C28F14O6 (P21/c) was studied in rVV10, where its mean distance from the F site to its first shell of neighbours equals 1.341 Å.
C6H4FNO (P2_1) was studied in r2SCAN+D3(BJ), where its mean distance from the F site to its first shell of neighbours equals 1.338 Å.
Within rVV10, C9H14F6N2O4 (P2_1) is found to have a mean distance from the F site to its first shell of neighbours of 1.368 Å.